Relaxed structures from a DFT study of an O vacancy near the interface of HfO2 on Si(001)

They can include metastable forms and reference structures, such as a clean host or a free molecule. Learned potentials proposed many of the starting structures, and made any amorphous part.

A reaction's end (H5Hf39O89Si104, charge +1), relaxed in r2SCAN:
237
Lattice="10.8885 0 0 0 10.8885 0 -0.3885 -0.5417 31.6355" pbc="T T T"
O 1.37 9.376 0.101
O 1.208 4.185 0.203
Si 2.474 3.071 0.307
Si 7.685 8.377 0.385
Si 0.222 10.529 0.393
Si 5.377 10.678 0.439
Si 7.482 3.202 0.714
Si 0.024 5.225 0.653
Si 2.41 8.233 0.663
Si 5.875 5.017 0.759
Si 1.324 1.368 1.639
Si 9.374 9.502 1.667
Si 6.575 1.339 1.806
Si 3.983 4.076 1.828
Si 9.345 4.043 1.909
Si 6.757 6.814 1.932
Si 3.951 9.485 1.883
Si 1.177 6.768 1.968
Si 8.05 -0.01 3.088
Si 10.777 2.615 3.114
Si 2.583 0.03 3.156
Si 5.24 2.667 3.23
Si 2.632 5.425 3.22
Si 5.317 8.129 3.237
Si 10.657 8.17 3.19
Si 8.102 5.473 3.306
Si 9.396 1.315 4.512
Si 1.23 4.027 4.506
Si 6.651 4.062 4.548
Si 1.187 9.537 4.505
Si 6.701 9.533 4.518
Si 3.913 1.329 4.602
Si 3.941 6.788 4.599
Si 9.425 6.818 4.654
Si 5.322 -0.028 5.905
Si 10.726 -0.028 5.909
Si 2.557 2.702 5.933
Si 8.034 2.69 5.881
Si 5.298 5.412 5.938
Si 10.799 5.407 5.917
Si 2.548 8.166 5.894
Si 8.016 8.177 5.935
Si 9.395 4.057 7.245
Si 1.19 1.34 7.273
Si 6.671 1.339 7.277
Si 3.928 4.057 7.303
Si 1.235 6.782 7.297
Si 6.658 6.799 7.275
Si 3.936 9.504 7.251
Si 9.378 9.513 7.306
Si 2.573 -0.022 8.602
Si 5.301 2.69 8.648
Si 10.733 2.707 8.632
Si 8.038 5.43 8.598
Si 5.276 8.139 8.628
Si 8.012 -0.021 8.667
Si 2.583 5.424 8.678
Si 10.735 8.134 8.651
Si 3.906 1.323 9.995
Si 9.383 1.359 10.005
Si 1.197 4.051 10.024
Si 6.68 4.088 9.966
Si 3.956 6.784 10.03
Si 9.374 6.759 10.011
Si 1.233 9.508 9.978
Si 6.618 9.495 10.01
Si -0.113 -0.003 11.329
Si 8.033 2.754 11.34
Si 7.96 8.09 11.349
Si 5.24 -0.035 11.373
Si 2.559 2.678 11.383
Si 5.323 5.401 11.37
Si 10.736 5.413 11.398
Si 2.578 8.155 11.36
Si 6.591 1.431 12.621
Si 9.366 9.499 12.575
Si 3.949 4.036 12.718
Si 1.254 6.775 12.721
Si 1.209 1.328 12.787
Si 9.378 4.063 12.79
Si 6.637 6.732 12.801
Si 3.893 9.489 12.787
Si 7.995 0.045 13.801
Si 10.697 8.153 13.951
Si 5.277 2.697 14.133
Si 2.657 5.414 14.093
Si 5.227 8.083 14.139
Si 2.55 -0.027 14.193
Si -0.115 2.727 14.166
Si 8.004 5.37 14.202
Si 6.686 9.597 15.148
Si 9.245 1.321 15.295
Si 9.474 6.77 15.404
Si 1.123 9.423 15.429
Si 1.319 4.095 15.52
Si 3.966 1.307 15.574
Si 6.601 4.022 15.609
Si 3.929 6.724 15.643
Si 8.115 8.342 16.426
Si 10.323 10.601 16.554
Si 0.34 5.872 16.712
Si 1.986 7.623 16.658
Si 5.561 -0.014 16.752
Si 7.688 2.29 16.785
Si 2.915 2.969 16.904
Si 5.15 5.202 17.11
O 9.173 9.488 17.207
O 6.647 1.102 17.342
O 6.984 7.651 17.334
O 4.039 4.016 17.613
O 10.569 0.436 18.023
H 8.389 2.833 17.977
O 5.008 9.895 17.977
H 2.156 8.058 18.063
O -0.027 5.426 18.227
O 2.356 2.347 18.322
O 5.742 5.759 18.544
Hf 5.963 8.005 19.018
Hf 9.199 10.238 19.298
Hf 0.964 1.399 19.448
O 7.69 8.991 19.417
O 1.649 10.301 19.541
O 3.892 7.899 19.574
Hf 3.656 10.002 19.69
O 10.54 2.84 19.786
O 8.052 0.902 19.902
O 4.284 1.073 19.945
Hf 10.09 4.862 19.949
O 8.556 6.161 19.854
O 5.934 3.02 20.041
Hf 3.892 3.183 20.142
O 10.088 8.753 20.294
Hf 6.799 4.974 20.435
O 2.443 4.574 20.47
O 8.467 3.785 20.645
O 5.455 9.749 20.639
O 10.458 0.384 20.788
Hf 6.205 0.934 20.771
O 6.492 7.144 20.756
O 4.779 5.081 21.032
O 2.041 1.974 21.071
Hf 3.293 6.629 21.107
Hf 8.363 7.852 21.171
Hf 9.174 2.024 21.366
O 0.311 5.266 21.543
Hf 0.825 9.582 21.462
O 1.475 7.645 21.563
O 2.915 10.072 21.631
O 7.599 9.88 21.898
O 7.281 1.964 22.201
O 3.985 2.919 22.211
Hf 1.648 3.808 22.271
O 4.385 7.657 22.328
O 9.098 6.333 22.429
O 6.856 4.936 22.508
O 5.222 0.509 22.641
O -0.246 2.822 22.559
Hf 3.185 0.879 22.711
Hf 5.67 9.1 22.73
O 10.132 8.72 22.841
O 2.986 5.471 22.908
Hf 0.119 6.754 22.981
Hf 4.955 4.561 23.175
O 1.023 -0.27 23.279
O 7.374 7.946 23.263
O 9.177 0.778 23.429
O 2.025 2.247 23.692
Hf 8.585 9.757 23.711
Hf 7.799 6.006 24.032
Hf 0.18 1.479 24.059
Hf 6.743 1.485 24.099
O 0.834 5.044 24.069
O 1.606 7.746 24.319
O 5.82 3.217 24.421
O 6.629 10.351 24.412
O 3.303 -0.27 24.46
O 5.703 5.946 24.566
O 9.902 6.635 24.846
O 4.941 8.544 24.764
Hf 2.577 6.042 24.929
O 3.571 4.265 25.007
Hf 1.658 9.585 25.228
O 8.493 4.408 25.302
O 0.195 2.852 25.535
O 5.104 1.28 25.577
O 8.802 9.634 25.716
O 0.754 0.426 25.791
O 7.926 1.516 25.813
Hf 10.497 4.808 25.78
O 7.63 7.047 25.857
Hf 4.787 10.231 25.885
Hf 5.657 7.237 26.127
Hf 4.335 2.982 26.208
O 1.358 5.705 26.524
O 3.636 6.77 26.537
Hf 9.398 7.813 26.541
O 0.324 8.756 26.677
O 3.058 9.475 26.766
Hf 7.807 3.246 26.924
O 5.844 3.963 27.038
O 6.213 9.168 27.071
Hf 0.502 1.77 27.305
Hf 8.002 -0.155 27.369
O 2.522 2.709 27.417
O 9.851 3.385 27.451
O 9.857 6.051 27.554
O 9.842 0.49 27.85
O 4.508 0.327 27.969
O 7.139 1.684 28.133
Hf 2.306 6.575 28.135
O 6.092 6.664 28.135
O 8.923 8.901 28.224
O 1.461 0.191 28.536
Hf -0.054 9.697 28.697
O 7.832 4.348 28.77
O 3.674 5.223 28.767
Hf 3.146 9.881 28.783
O 1.626 8.388 28.941
Hf 9.941 4.723 29.038
Hf 5.809 4.86 28.974
O 1.183 5.131 29.069
Hf 6.358 8.427 29.218
O 6.95 10.378 29.224
O 0.496 2.706 29.291
O 4.666 2.903 29.273
Hf 2.607 3.539 29.265
O 4.371 8.398 29.255
Hf 5.65 1.109 29.356
H 0.375 2.059 29.998
O 7.545 7.351 30.488
O 10.274 10.325 30.504
O 4.404 -0.069 30.66
H 7.323 2.332 30.87
O 5.45 5.055 30.87
O 9.815 5.224 30.93
H 2.656 6.998 31.135
O 6.091 8.978 31.553

A reaction's end (H5Hf39O89Si104, charge +1), relaxed in r2SCAN:
237
Lattice="10.8885 0 0 0 10.8885 0 -0.3885 -0.5417 31.6355" pbc="T T T"
O 1.424 9.429 0.124
Si 2.512 3.034 0.323
Si 7.717 8.395 0.375
Si 0.219 10.523 0.395
Si 5.423 10.712 0.416
Si 0.07 5.209 0.523
Si 2.46 8.267 0.647
Si 7.559 3.235 0.69
Si 5.931 5.068 0.751
Si 1.299 1.391 1.632
Si 9.398 9.498 1.685
Si 6.629 1.369 1.782
Si 4.031 4.087 1.811
Si 9.444 4.034 1.882
Si 1.194 6.766 1.885
Si 6.814 6.841 1.944
Si 4.001 9.514 1.868
Si 8.078 0.005 3.085
Si 2.618 0.058 3.129
Si 10.805 2.617 3.147
Si 5.29 2.68 3.214
Si 2.648 5.437 3.177
Si 5.353 8.15 3.233
Si 10.699 8.155 3.17
Si 8.187 5.483 3.276
Si 9.419 1.312 4.526
Si 1.273 4.04 4.503
Si 6.71 4.077 4.519
Si 1.226 9.544 4.476
Si 6.734 9.547 4.518
Si 3.951 1.346 4.586
Si 3.964 6.796 4.571
Si 9.473 6.824 4.654
Si 5.35 -0.016 5.9
Si 10.763 -0.034 5.9
Si 2.598 2.712 5.926
Si 8.063 2.699 5.881
Si -0.049 5.412 5.919
Si 5.336 5.421 5.907
Si 2.582 8.175 5.878
Si 8.054 8.185 5.928
Si 9.429 4.062 7.244
Si 3.967 9.51 7.243
Si 1.226 1.343 7.261
Si 6.7 1.347 7.275
Si 3.972 4.067 7.29
Si 1.272 6.792 7.293
Si 6.689 6.805 7.261
Si 9.415 9.515 7.303
Si 2.603 -0.019 8.598
Si 5.332 2.697 8.648
Si 10.767 2.707 8.627
Si 8.066 5.435 8.592
Si 5.308 8.143 8.621
Si 8.045 -0.016 8.661
Si 2.622 5.43 8.669
Si 10.768 8.136 8.651
Si 3.935 1.328 9.993
Si 9.414 1.362 10.003
Si 1.232 4.055 10.017
Si 6.711 4.092 9.966
Si 3.989 6.788 10.028
Si 9.402 6.762 10.009
Si 1.264 9.511 9.979
Si 6.65 9.498 10.005
Si -0.086 -0.002 11.331
Si 8.062 2.754 11.341
Si 7.988 8.091 11.349
Si 5.27 -0.033 11.37
Si 2.587 2.681 11.383
Si -0.123 5.413 11.395
Si 5.352 5.402 11.372
Si 2.608 8.156 11.36
Si 6.62 1.431 12.624
Si 9.393 9.499 12.578
Si 3.977 4.037 12.722
Si 1.281 6.774 12.722
Si 1.235 1.331 12.79
Si 9.406 4.065 12.792
Si 6.666 6.732 12.805
Si 3.923 9.49 12.787
Si 8.02 0.041 13.809
Si -0.167 8.151 13.954
Si 5.302 2.695 14.138
Si 2.68 5.41 14.099
Si 5.253 8.081 14.141
Si 2.578 -0.027 14.192
Si -0.091 2.728 14.17
Si 8.03 5.368 14.21
Si 6.71 9.591 15.157
Si 9.267 1.323 15.301
Si 9.501 6.769 15.413
Si 1.149 9.424 15.429
Si 1.342 4.09 15.529
Si 3.989 1.305 15.579
Si 6.622 4.021 15.62
Si 3.953 6.723 15.646
Si 8.14 8.34 16.439
Si 10.356 -0.279 16.559
Si 0.364 5.867 16.726
Si 2.01 7.623 16.661
Si 5.576 -0.024 16.758
Si 7.705 2.282 16.796
Si 2.934 2.958 16.917
Si 5.162 5.196 17.121
O 9.204 9.492 17.212
O 6.668 1.088 17.35
O 7.016 7.649 17.355
O 4.048 4.016 17.602
O 10.604 0.446 18.029
H 8.408 2.824 17.987
O 5.016 9.879 17.978
H 2.188 8.07 18.062
O -0.006 5.414 18.239
O 2.37 2.322 18.325
O 5.743 5.754 18.561
Hf 5.969 7.988 19.03
Hf 9.234 10.236 19.293
O 7.701 9.006 19.429
Hf 0.996 1.4 19.477
O 1.658 10.295 19.55
O 3.891 7.86 19.595
Hf 3.657 9.973 19.689
O 10.575 2.838 19.832
O 8.096 0.903 19.897
O 8.563 6.157 19.853
O 4.335 1.034 19.959
O 5.97 3.018 20.025
Hf 10.096 4.856 19.962
Hf 3.959 3.139 20.249
O 10.105 8.744 20.294
O 2.482 4.53 20.536
Hf 6.806 4.949 20.458
O 5.454 9.682 20.628
O 8.489 3.783 20.691
O 10.482 0.378 20.794
Hf 6.257 0.823 20.768
O 6.502 7.129 20.763
O 2.105 1.967 21.113
O 4.803 5.039 21.106
Hf 3.311 6.591 21.144
Hf 8.372 7.847 21.154
Hf 9.193 2.008 21.403
O 0.322 5.275 21.546
Hf 0.837 9.573 21.477
O 1.493 7.632 21.6
O 2.925 10.052 21.631
O 7.552 9.96 21.902
O 7.259 1.935 22.187
O 4.15 2.818 22.314
Hf 1.623 3.812 22.304
O 9.095 6.347 22.414
O 4.388 7.629 22.351
O 6.862 4.937 22.536
O 5.215 0.411 22.637
O -0.231 2.825 22.594
Hf 3.18 0.842 22.746
Hf 5.65 9.083 22.743
O 10.123 8.738 22.839
O 3.029 5.405 22.97
Hf 0.112 6.76 22.999
O 7.378 7.987 23.241
O 1.032 -0.257 23.277
Hf 5.009 4.507 23.279
O 9.237 0.779 23.383
O 2.048 2.246 23.724
Hf 8.579 9.793 23.695
Hf 6.606 1.491 24.037
Hf 7.792 6.046 24.019
Hf 0.205 1.472 24.108
O 0.815 5.035 24.066
O 3.255 -0.368 24.441
O 1.591 7.711 24.36
O 6.603 10.358 24.479
O 6.156 3.327 24.628
O 5.664 5.97 24.588
O 9.875 6.646 24.826
O 4.91 8.564 24.764
Hf 2.55 5.99 24.964
O 3.597 4.203 25.087
O 8.475 4.448 25.187
Hf 1.621 9.564 25.27
O 4.846 1.358 25.361
O 0.257 2.853 25.601
O 7.84 1.45 25.711
O 8.848 9.61 25.68
O 0.711 0.398 25.826
Hf 10.415 4.764 25.773
Hf 4.771 10.279 25.839
O 7.579 7.068 25.858
Hf 5.602 7.274 26.131
Hf 3.962 2.834 26.369
O 1.319 5.637 26.546
Hf 9.376 7.765 26.541
Hf 7.502 3.242 26.64
O 3.587 6.774 26.556
O 0.329 8.667 26.743
O 3.057 9.519 26.78
O 6.186 9.211 27.063
O 5.478 3.716 27.241
Hf 7.972 -0.185 27.277
O 9.518 3.301 27.272
Hf 0.334 1.802 27.405
O 9.752 5.948 27.458
O 2.347 2.721 27.639
O 9.77 0.425 27.86
O 4.461 0.49 27.894
O 7.112 1.654 28.004
Hf 2.202 6.6 28.142
O 5.986 6.677 28.132
O 8.858 8.85 28.198
O 1.379 0.205 28.571
O 7.603 4.358 28.627
Hf -0.094 9.678 28.71
Hf 3.114 9.946 28.775
Hf 9.671 4.582 28.945
O 3.446 5.158 28.853
Hf 5.64 4.891 28.977
O 1.657 8.45 28.976
O 0.176 2.95 29.136
O 0.915 5.409 29.168
Hf 6.39 8.429 29.206
O 6.982 10.377 29.218
Hf 5.731 1.057 29.285
O 4.416 8.536 29.267
Hf 2.007 3.717 29.463
O 4.792 2.876 29.719
O 7.575 7.36 30.483
O 10.198 10.222 30.518
H 4.37 2.885 30.599
O 4.454 -0.01 30.651
H 7.444 2.347 30.865
O 9.664 5.055 30.877
O 5.438 5.176 30.89
H 2.709 7.054 31.112
O 6.135 9.003 31.541
O 1.034 3.812 31.578

A reaction's end (H5Hf39O89Si104, charge +1), relaxed in r2SCAN:
237
Lattice="10.8885 0 0 0 10.8885 0 -0.3885 -0.5417 31.6355" pbc="T T T"
O 1.265 4.448 0.114
O 1.358 9.433 0.129
Si 2.498 3.066 0.24
Si 7.651 8.399 0.395
Si 0.172 10.556 0.376
Si 5.334 10.679 0.432
Si 7.44 3.226 0.693
Si 5.838 5.055 0.722
Si 10.734 5.35 0.692
Si 2.377 8.276 0.683
Si 1.254 1.44 1.593
Si 9.334 9.54 1.674
Si 6.526 1.366 1.79
Si 3.943 4.113 1.801
Si 9.285 4.038 1.929
Si 6.716 6.838 1.93
Si 3.912 9.523 1.905
Si 1.106 6.836 1.986
Si 8.005 0.028 3.083
Si 2.541 0.104 3.132
Si 10.75 2.652 3.127
Si 5.202 2.707 3.214
Si 2.579 5.456 3.2
Si 5.285 8.16 3.243
Si 10.607 8.236 3.218
Si 8.066 5.513 3.31
Si 9.354 1.345 4.512
Si 1.2 4.065 4.514
Si 6.615 4.094 4.542
Si 1.157 9.602 4.501
Si 6.669 9.565 4.519
Si 3.879 1.374 4.595
Si 3.896 6.82 4.587
Si 9.39 6.854 4.662
Si 5.287 0.008 5.898
Si 10.692 0.015 5.914
Si 2.529 2.738 5.936
Si 7.999 2.726 5.88
Si 5.26 5.446 5.93
Si 10.767 5.444 5.921
Si 2.515 8.21 5.883
Si 7.982 8.213 5.942
Si 9.365 4.088 7.246
Si 3.909 9.537 7.247
Si 1.162 1.375 7.276
Si 6.641 1.369 7.274
Si 3.902 4.09 7.304
Si 1.209 6.821 7.293
Si 6.624 6.829 7.272
Si 9.351 9.545 7.308
Si 2.547 0.008 8.601
Si 5.277 2.72 8.649
Si 10.707 2.74 8.635
Si 8.009 5.462 8.596
Si 5.249 8.171 8.628
Si 7.986 0.011 8.666
Si 2.559 5.46 8.675
Si 10.71 8.166 8.652
Si 3.885 1.35 9.995
Si 9.362 1.385 10.005
Si 1.177 4.081 10.022
Si 6.66 4.115 9.966
Si 3.935 6.812 10.031
Si 9.351 6.787 10.01
Si 1.214 9.535 9.979
Si 6.597 9.522 10.009
Si -0.132 0.022 11.33
Si 8.015 2.78 11.34
Si 5.222 -0.009 11.372
Si 2.54 2.706 11.382
Si 5.305 5.427 11.37
Si 10.718 5.44 11.397
Si 7.941 8.117 11.35
Si 2.559 8.181 11.361
Si 6.579 1.453 12.62
Si 9.353 9.52 12.578
Si 3.936 4.058 12.718
Si 1.24 6.795 12.721
Si 1.194 1.351 12.787
Si 9.365 4.085 12.79
Si 6.623 6.755 12.802
Si 3.88 9.511 12.787
Si 7.986 0.069 13.803
Si 10.685 8.169 13.953
Si 5.266 2.716 14.13
Si 2.647 5.435 14.095
Si 5.215 8.104 14.141
Si 2.538 -0.006 14.191
Si -0.126 2.749 14.169
Si 7.994 5.392 14.202
Si 6.683 9.614 15.145
Si 9.24 1.339 15.301
Si 9.471 6.781 15.411
Si 1.117 9.437 15.426
Si 1.316 4.11 15.522
Si 3.962 1.32 15.57
Si 6.596 4.037 15.604
Si 3.924 6.741 15.646
Si 8.109 8.355 16.424
Si 10.321 -0.275 16.554
Si 0.339 5.881 16.723
Si 1.981 7.638 16.662
Si 5.557 -0.002 16.75
Si 7.681 2.307 16.789
Si 2.916 2.978 16.903
Si 5.152 5.214 17.111
O 9.171 9.5 17.199
O 6.636 1.122 17.339
O 6.971 7.66 17.317
O 4.042 4.027 17.603
O 10.583 0.431 18.025
H 8.377 2.852 17.982
O 5.012 9.901 17.967
H 2.157 8.078 18.064
O -0.01 5.418 18.235
O 2.368 2.345 18.318
O 5.756 5.758 18.541
Hf 5.988 7.994 19.032
Hf 9.223 10.221 19.306
O 7.73 8.958 19.405
Hf 0.992 1.382 19.453
O 1.676 10.289 19.534
O 3.917 7.889 19.57
Hf 3.681 9.988 19.689
O 10.568 2.822 19.794
O 8.578 6.131 19.845
O 8.078 0.885 19.897
O 4.303 1.062 19.945
O 5.961 3.005 20.035
Hf 10.119 4.84 19.965
Hf 3.915 3.171 20.146
O 10.126 8.731 20.29
Hf 6.833 4.955 20.439
O 2.469 4.556 20.47
O 5.5 9.736 20.62
O 8.5 3.762 20.658
O 10.485 0.363 20.789
Hf 6.23 0.933 20.759
O 6.527 7.129 20.764
O 4.807 5.065 21.028
O 2.065 1.953 21.076
Hf 3.317 6.614 21.11
Hf 8.407 7.828 21.174
Hf 9.214 2 21.381
Hf 0.853 9.56 21.465
O 0.349 5.236 21.555
O 1.506 7.624 21.562
O 2.944 10.046 21.627
O 7.67 9.825 21.883
O 7.316 1.934 22.194
O 4.005 2.906 22.206
Hf 1.685 3.782 22.284
O 4.424 7.64 22.321
O 9.142 6.304 22.421
O 6.889 4.913 22.501
O 5.254 0.477 22.631
O -0.21 2.797 22.579
Hf 3.215 0.848 22.711
Hf 5.728 9.069 22.715
O 10.183 8.687 22.84
O 3.002 5.47 22.905
Hf 0.162 6.727 22.99
Hf 4.979 4.553 23.163
O 1.057 -0.283 23.273
O 7.423 7.91 23.27
O 9.214 0.75 23.437
O 2.07 2.218 23.705
Hf 8.636 9.72 23.719
Hf 7.845 5.97 24.029
Hf 6.795 1.435 24.092
Hf 0.223 1.454 24.093
O 0.867 5.012 24.09
O 1.625 7.712 24.335
O 5.833 3.165 24.382
O 6.69 10.305 24.377
O 3.327 -0.297 24.465
O 5.757 5.911 24.559
O 4.993 8.519 24.752
O 9.937 6.596 24.852
O 3.622 4.271 24.959
Hf 2.588 6.009 24.96
Hf 1.672 9.564 25.243
O 8.526 4.355 25.275
O 5.193 1.212 25.573
O 0.28 2.828 25.573
O 8.841 9.561 25.723
O 0.764 0.381 25.801
O 7.967 1.457 25.805
Hf 10.518 4.754 25.782
O 7.672 6.987 25.874
Hf 4.797 10.188 25.885
Hf 4.385 2.938 26.114
Hf 5.694 7.2 26.111
O 3.665 6.787 26.521
O 1.426 5.606 26.604
Hf 9.437 7.742 26.57
O 0.356 8.696 26.702
O 3.066 9.463 26.775
Hf 7.81 3.195 26.91
O 5.843 3.905 27.036
O 6.239 9.124 27.068
O 2.678 2.611 27.321
Hf 8.028 -0.214 27.361
Hf 0.508 1.761 27.377
O 9.792 3.301 27.41
O 9.944 5.944 27.552
O 9.858 0.446 27.851
O 4.542 0.276 27.969
O 7.156 1.619 28.116
O 6.128 6.62 28.124
Hf 2.376 6.587 28.169
O 8.95 8.848 28.228
O 1.476 0.178 28.568
O 3.729 5.156 28.646
Hf -0.04 9.67 28.702
O 7.853 4.28 28.762
Hf 3.151 9.873 28.797
Hf 10.107 4.581 29.017
Hf 5.867 4.808 28.96
O 1.645 8.392 28.976
O 0.653 2.928 29.077
Hf 2.674 3.486 29.133
O 4.346 8.324 29.222
Hf 6.34 8.38 29.198
O 6.967 10.317 29.233
Hf 5.683 1.061 29.342
O 4.72 2.852 29.353
O 1.304 5.271 29.351
O 7.524 7.36 30.512
O 10.204 10.273 30.49
O 4.363 -0.107 30.64
O 5.416 5.102 30.844
H 7.348 2.352 30.871
O 9.731 5.184 30.887
H 1.145 4.485 30.982
H 2.64 7.024 31.182
O 6.048 8.979 31.578

A reaction's end (H5Hf39O89Si104, charge +1), relaxed in r2SCAN:
237
Lattice="10.8885 0 0 0 10.8885 0 -0.3885 -0.5417 31.6355" pbc="T T T"
O 1.317 9.337 0.147
O 1.197 4.126 0.204
Si 7.61 8.347 0.374
Si 0.139 10.457 0.391
Si 5.318 10.659 0.428
Si 2.31 2.99 0.607
Si 10.879 5.173 0.638
Si 7.445 3.189 0.683
Si 5.838 5.015 0.693
Si 2.382 8.207 0.675
Si 1.173 1.256 1.741
Si 9.302 9.455 1.673
Si 6.532 1.326 1.782
Si 3.974 4.083 1.839
Si 9.296 4.018 1.905
Si 6.7 6.783 1.93
Si 3.904 9.475 1.897
Si 1.138 6.73 1.955
Si 7.998 -0.028 3.082
Si 2.542 -0.011 3.203
Si 5.213 2.644 3.229
Si 10.691 2.601 3.165
Si 2.586 5.407 3.232
Si 5.274 8.111 3.24
Si 10.616 8.134 3.183
Si 8.063 5.456 3.302
Si 9.327 1.281 4.541
Si 1.19 4.005 4.522
Si 1.138 9.495 4.523
Si 6.661 9.514 4.519
Si 3.878 1.318 4.612
Si 6.618 4.044 4.55
Si 3.903 6.77 4.607
Si 9.386 6.795 4.656
Si 10.687 -0.052 5.92
Si 5.289 -0.043 5.91
Si 2.525 2.687 5.945
Si 7.986 2.674 5.9
Si 5.267 5.396 5.942
Si 10.763 5.392 5.926
Si 2.51 8.14 5.91
Si 7.985 8.164 5.937
Si 1.158 1.32 7.278
Si 6.633 1.321 7.292
Si 3.899 4.044 7.311
Si 9.362 4.04 7.253
Si 1.201 6.761 7.311
Si 6.63 6.785 7.276
Si 3.904 9.488 7.255
Si 9.344 9.494 7.317
Si 2.547 -0.035 8.607
Si 10.708 2.694 8.637
Si 8.012 5.421 8.602
Si 5.252 8.129 8.631
Si 7.986 -0.033 8.676
Si 5.272 2.679 8.659
Si 2.558 5.411 8.688
Si 10.708 8.121 8.661
Si 3.881 1.312 10.002
Si 9.361 1.347 10.011
Si 1.175 4.037 10.03
Si 6.659 4.08 9.97
Si 9.35 6.748 10.019
Si 3.935 6.774 10.035
Si 1.212 9.496 9.984
Si 6.595 9.483 10.016
Si -0.129 -0.009 11.334
Si 8.018 2.75 11.343
Si 5.223 -0.041 11.377
Si 2.541 2.671 11.39
Si 5.308 5.397 11.374
Si 10.721 5.406 11.402
Si 2.564 8.15 11.364
Si 7.943 8.084 11.356
Si 6.58 1.427 12.622
Si 9.354 9.493 12.58
Si 3.937 4.031 12.719
Si 1.242 6.769 12.723
Si 1.195 1.321 12.793
Si 9.366 4.058 12.794
Si 6.624 6.728 12.806
Si 3.882 9.484 12.792
Si 7.99 0.047 13.803
Si 10.691 8.151 13.955
Si 5.271 2.698 14.132
Si 2.651 5.414 14.094
Si 5.222 8.085 14.144
Si 2.545 -0.028 14.197
Si -0.121 2.726 14.169
Si 7.998 5.372 14.204
Si 6.686 9.599 15.149
Si 9.243 1.322 15.298
Si 9.471 6.77 15.409
Si 1.121 9.421 15.432
Si 1.318 4.095 15.518
Si 3.965 1.309 15.571
Si 6.598 4.025 15.606
Si 3.925 6.725 15.643
Si 8.119 8.351 16.429
Si 10.328 -0.282 16.558
Si 5.564 -0.005 16.75
Si 0.341 5.87 16.712
Si 1.984 7.621 16.662
Si 7.69 2.298 16.785
Si 2.921 2.973 16.9
Si 5.155 5.21 17.109
O 9.179 9.495 17.204
O 6.646 1.114 17.338
O 6.981 7.657 17.323
O 4.046 4.021 17.602
O 10.584 0.439 18.023
H 8.393 2.845 17.974
O 5.016 9.906 17.971
H 2.158 8.049 18.068
O -0.012 5.418 18.225
O 2.365 2.35 18.314
O 5.75 5.767 18.537
Hf 5.987 8.017 19.024
Hf 9.217 10.249 19.308
O 7.721 8.989 19.4
Hf 0.988 1.405 19.454
O 1.678 10.313 19.539
O 3.919 7.923 19.565
Hf 3.684 10.021 19.698
O 10.567 2.846 19.792
O 8.578 6.16 19.838
O 8.077 0.919 19.899
O 4.306 1.092 19.941
O 5.963 3.033 20.035
Hf 10.115 4.866 19.959
Hf 3.917 3.202 20.137
O 10.123 8.762 20.288
Hf 6.836 4.984 20.433
O 2.472 4.586 20.453
O 5.5 9.77 20.626
O 8.499 3.789 20.653
O 10.483 0.391 20.792
Hf 6.232 0.969 20.767
O 6.527 7.157 20.756
O 4.811 5.098 21.021
O 2.064 1.984 21.074
Hf 3.32 6.65 21.1
Hf 8.404 7.861 21.17
Hf 9.213 2.03 21.383
O 0.352 5.274 21.54
O 1.508 7.661 21.547
Hf 0.852 9.596 21.47
O 2.942 10.086 21.637
O 7.68 9.862 21.875
O 7.319 1.969 22.2
O 4.004 2.945 22.198
Hf 1.685 3.822 22.272
O 4.427 7.674 22.316
O 9.145 6.338 22.412
O 6.897 4.947 22.496
O 5.252 0.514 22.635
O -0.21 2.836 22.576
Hf 3.218 0.895 22.711
Hf 5.732 9.111 22.709
O 10.187 8.725 22.832
O 2.999 5.507 22.881
Hf 0.163 6.765 22.975
Hf 4.982 4.596 23.149
O 1.048 -0.239 23.285
O 7.428 7.948 23.26
O 9.212 0.796 23.448
O 2.07 2.268 23.706
Hf 8.644 9.758 23.718
Hf 7.857 6.006 24.026
Hf 0.223 1.508 24.1
Hf 6.825 1.479 24.112
O 0.87 5.06 24.072
O 1.627 7.778 24.311
O 5.824 3.201 24.369
O 6.711 10.354 24.366
O 3.319 -0.227 24.481
O 5.773 5.959 24.546
O 5 8.59 24.736
O 9.943 6.647 24.84
O 3.638 4.338 24.94
Hf 2.597 6.075 24.922
Hf 1.665 9.62 25.239
O 8.53 4.406 25.298
O 5.223 1.255 25.592
O 0.275 2.884 25.579
O 8.853 9.618 25.724
O 0.77 0.442 25.816
O 7.984 1.512 25.83
Hf 10.534 4.821 25.784
O 7.686 7.05 25.856
Hf 4.786 10.243 25.889
Hf 4.405 2.998 26.085
Hf 5.713 7.262 26.083
O 3.692 6.858 26.465
O 1.437 5.718 26.552
Hf 9.445 7.783 26.574
O 0.364 8.748 26.706
O 3.059 9.511 26.779
Hf 7.837 3.259 26.957
O 5.843 3.938 27.049
O 6.24 9.186 27.063
O 2.689 2.75 27.313
Hf 8.025 -0.165 27.36
Hf 0.503 1.818 27.385
O 9.829 3.365 27.452
O 9.943 5.996 27.538
O 9.854 0.51 27.868
O 4.529 0.341 27.977
O 7.144 1.664 28.131
Hf 2.431 6.714 28.115
O 6.142 6.677 28.093
O 8.953 8.905 28.226
O 1.479 0.244 28.571
O 3.755 5.245 28.596
Hf -0.039 9.726 28.696
O 7.819 4.323 28.765
Hf 3.146 9.938 28.807
Hf 10.26 4.652 29.039
Hf 5.881 4.878 28.951
O 1.641 8.471 28.987
O 0.715 2.968 29.102
Hf 2.678 3.614 29.101
O 1.325 5.375 29.189
O 4.311 8.332 29.157
Hf 6.316 8.421 29.188
O 6.944 10.356 29.244
Hf 5.677 1.117 29.353
O 4.658 2.893 29.413
O 7.482 7.337 30.48
O 10.228 10.271 30.512
O 4.349 -0.112 30.637
O 5.38 5.116 30.843
H 2.503 2.106 30.863
H 7.34 2.305 30.859
O 9.811 5.131 30.896
H 2.658 7.003 31.154
O 6.015 8.945 31.558
